crystal  symmetry  system  experiment  theory  remark  result
Ti<sub>3</sub>TaC<sub>4</sub>  #221  neutral missing Ta atom, 32-site supercell  -  PBEsol  -  density of states within about 0.4 eV of the Fermi level 0.246 states/eV per atom
Rh<sub>5</sub>Nb  -  (100)-oriented film, ≈8 Å thick, Nb → Mo substitution at the outermost Nb sites  -  r2SCAN  -  density of states within about 0.2 eV of the Fermi level 1.243 states/eV per atom
Au3Sn2Sb2  C2/m  -  -  r2SCAN  -  lattice constant a 12.89 Å; lattice constant b 4.409 Å; lattice constant c 7.215 Å
Hf<sub>2</sub>Sb  #139  Cd substitutional on Sb, 1 of 16 replaced  -  vdW-DF2  -  density of states within about 0.4 eV of the Fermi level 0.732 states/eV per atom
Bi<sub>2</sub>Sn<sub>4</sub>P  #166  -  -  MACE-MPA-0 (machine-learned potential)  -  bulk modulus 35 GPa
NiAuSb  #216  Ag substitutional on Au, 1 of 8 replaced  -  PBEsol  -  density of states within about 0.4 eV of the Fermi level 0.551 states/eV per atom
SnAlS<sub>2</sub>  #140  (100) face, 11.7 Å thick film  -  HSE06  -  calculated band gap 0.00 eV
orthorhombic perovskite SZO  #62  Mo substitutional on Zr, 25% Mo doping  -  PBEsol+DMFT  -  largest lasting moment of a d shell in the paramagnet 1.747 μB; largest instantaneous moment of a d shell 2.122 μB
Nb2VB6  R-3m  -  -  r2SCAN  -  volume 8.8 Å³/atom
Cu<sub>2</sub>LaO<sub>4</sub>  #88  -  -  optPBE-vdW  -  magnetic moment 0.13 μB/atom
Ga<sub>3</sub>Co<sub>2</sub>Mn  #123  -  -  PET-OMat-S (machine-learned potential)  -  elastic constant C44 90.54 GPa; Poisson's ratio (Hill average) 0.300; longitudinal speed of sound in a polycrystal 5.218 km/s; transverse speed of sound in a polycrystal 2.788 km/s; elastic Debye temperature 399.8 K
SiO<sub>2</sub> (silicon dioxide)  #1  N substitutional on O (site 7 of 8), 1 of 16 replaced  undoped SiO2 (quartz, P3121): band gap = 9.0 eV (approximate)  r²SCANh  -  calculated widest gap near the Fermi level 3.534 eV; calculated gap between filled and empty levels 2.949 eV; net spin moment of the cell 1 μB; largest spin moment on one atom 0.588 μB
MgRb<sub>2</sub>Cl<sub>2</sub>I<sub>2</sub>  #139  Se substitutional on I, 1 of 10 replaced  -  r2SCAN  -  net spin moment of the cell 1 μB
BeCs<sub>2</sub>O<sub>2</sub>  #12  -  -  r2SCAN  -  electron effective mass 0.42 m_e
HfZr4Se10  C2/m  sheet, 1 layer  -  optB88-vdW  -  electron affinity 5.32 eV
HNiOCl  Cm  Au substituting for Ni, 1 in 9  -  HSE06  -  calculated gap between filled and empty levels 2.027 eV; net spin moment of the cell 17 μB; largest spin moment on one atom 1.714 μB
Ti3Ru3Ni2Al2  Amm2  (010) surface, 8.3 Å film  -  r²SCAN+rVV10  -  work function 4.68 eV
FeSO4F  C2/c  Cl substituting for O (site 1 of 2), 1 in 16  -  HSE06  not the ground state  calculated widest gap near the Fermi level 2.610 eV; calculated gap between filled and empty levels 0.270 eV; net spin moment of the cell 19 μB; largest spin moment on one atom 4.217 μB
Hf<sub>3</sub>Si  #221  (111) face, 4.9 Å thick film  -  PBEsol  -  work function 4.21 eV
Ti<sub>2</sub>ZrSe<sub>6</sub>  #12  2D form, 1 ML  -  HSE06+D3(BJ)  -  calculated smallest direct gap 0.603 eV
CuPt<sub>3</sub>  #166  (11-20) face, 8.2 Å thick film  -  r²SCAN+SOC  -  work function 5.12 eV
CrAs<sub>2</sub> (chromium diarsenide)  #36  -  -  PBEsol+DMFT  -  largest lasting moment of a d shell in the paramagnet 0.495 μB; largest instantaneous moment of a d shell 2.029 μB; mass enhancement of the quasiparticles 1.550
CuAuYSi<sub>2</sub>  #119  (100) face, 8.1 Å thick film  -  r2SCAN  -  surface energy 1.52 J/m2
Hf<sub>2</sub>FeLiO<sub>6</sub>  #146  -  -  WC  -  largest spin moment on one atom 3.968 μB